monoclinic wolframite-type CuWO4, Y_W, 1 in 4; hybrid DFT (HSE06) (remark: not the ground state); computed energy gap between occupied and unoccupied states: 1.215 eV; total spin moment ms of the cell: 3 μ_B; largest on-site spin moment: 1.127 μ_B
wurtzite MgTe [P63mc], Li substituting for Mg, 5.56% Li; DFT (PBEsol); a: 4.552 Å; unit-cell edge length c: 7.405 Å; ⟨d⟩ from the doped site to its 4 NNs: 2.732 Å; atomic volume change ΔΩ/Ω0: -0.563 %
MnAgIn2Se4 [I-42m, No. 121]; DFT (LDA); D(E) averaged from about 0.4 eV below to about 0.4 eV above EF: 0.356 states/eV per atom; spin polarization ratio near the Fermi energy: -47.01 %; largest on-site spin moment: 3.970 μ_B
RbNa2Bi(110) slab [Fm-3m, No. 225], 16.9 Å film; hybrid DFT (HSE06); E_vac − E_CBM: 2.6 eV
LaIrIn2 [Cmcm], (001) surface, 16.3 Å film; DFT (LDA); work function: 4.1 eV
HfFeIrGa(110) slab [F-43m, No. 216], 8.7 Å film; MS0; computed E_gap: 0.0 eV
PoSe3 [Im-3m, No. 229]; DFT (r2SCAN); D(E) averaged from about 0.4 eV below to about 0.4 eV above EF: 0.595 states/eV per atom
RbTlI2(10-10) slab [R-3m, No. 166], 8.7 Å film; r2SCAN+SOC (remark: doubtful: it includes the strain energy of another functional's geometry); surface energy σ: 0.2 J/m^2
MgZr3Co2 [P4/mmm], (101) surface, 11.8 Å film; DFT (r2SCAN) (remark: doubtful); work function: 3.9 eV
HfTa2Nb3N6 [P-6m2], O substituting for N (next to 6 Nb), 1 in 24; DFT (r2SCAN); D(E) averaged from about 0.4 eV below to about 0.4 eV above EF: 0.190 states/eV per atom
HfZr5P6 [C2/m, No. 12], W_Zr (site 3 of 3), 1 in 15; hybrid DFT (HSE06); energy of substitution: 4.0 eV
Zr2NbVN4 [P1, No. 1]; DFT (PBEsol); cell volume per atom: 11 Å3/atom